Computed values

Ba4Nb12O19 [Cmmm]
functional: r2SCAN
surface energy of the most stable facet and termination: 0.91 J m⁻²

CsSc4GeN3 [Cmcm]
functional: r2SCAN
surface energy of the most stable facet and termination: 0.05 J m⁻²
electron work function for the energetically most favorable surface orientation and termination: 1.17 eV

CsSc8Te10 [Pmm2]
functional: r2SCAN
surface energy of the most stable facet and termination: 0.16 J m⁻²
electron work function for the energetically most favorable surface orientation and termination: 1.22 eV

Sc3ON2 [P6_3/mmc]
functional: r2SCAN
surface energy of the most stable facet and termination: 1.90 J m⁻²
electron work function for the energetically most favorable surface orientation and termination: 3.73 eV

BaAc7Sb5Te2Se [Pmmm]
functional: r2SCAN+rVV10
surface energy of the most stable facet and termination: 0.82 J m⁻²
electron work function for the energetically most favorable surface orientation and termination: 2.76 eV

Ba5LaTh25P32 [P2/m]
functional: r2SCAN
surface energy of the most stable facet and termination: 0.45 J m⁻²
electron work function for the energetically most favorable surface orientation and termination: 1.85 eV

Sr10Ce2Cu3O6N6 [Immm]
functional: r2SCAN
surface energy of the most stable facet and termination: 0.58 J m⁻²
electron work function for the energetically most favorable surface orientation and termination: 1.89 eV

CsRh5IrAl4Te2 [Pmmm]
functional: r2SCAN
surface energy of the most stable facet and termination: 0.24 J m⁻²
electron work function for the energetically most favorable surface orientation and termination: 0.91 eV

AcTa2Ru3 [P4/mmm]
functional: r2SCAN
surface energy of the most stable facet and termination: 0.37 J m⁻²
electron work function for the energetically most favorable surface orientation and termination: 2.02 eV

CsZr3CoP2S2 [R-3m]
functional: r2SCAN
surface energy of the most stable facet and termination: 0.35 J m⁻²
electron work function for the energetically most favorable surface orientation and termination: 1.85 eV

CsSc4FeIrTe2 [P4/mmm]
functional: PBEsol
surface energy of the most stable facet and termination: 0.16 J m⁻²
electron work function for the energetically most favorable surface orientation and termination: 1.83 eV

La2HfN3 [C2/m]
functional: r2SCAN
surface energy of the most stable facet and termination: 0.79 J m⁻²
electron work function for the energetically most favorable surface orientation and termination: 1.60 eV

Mn4AlB5 [Cmcm], element: Al
functional: r2SCAN
surface energy of the most stable facet and termination: 1.17 J m⁻²
electron work function for the energetically most favorable surface orientation and termination: 4.21 eV
Al fraction of the lowest-energy surface in top view: 88 %

Ac2SbTe [P4/mmm]
functional: r2SCAN+rVV10
surface energy of the most stable facet and termination: 0.54 J m⁻²
electron work function for the energetically most favorable surface orientation and termination: 2.46 eV

SrCaNi2B2N2 [Pmma]
functional: r2SCAN+rVV10
surface energy of the most stable facet and termination: 0.76 J m⁻²
electron work function for the energetically most favorable surface orientation and termination: 1.68 eV

PdSi9 [I-4m2]
functional: r2SCAN
surface energy of the most stable facet and termination: 1.44 J m⁻²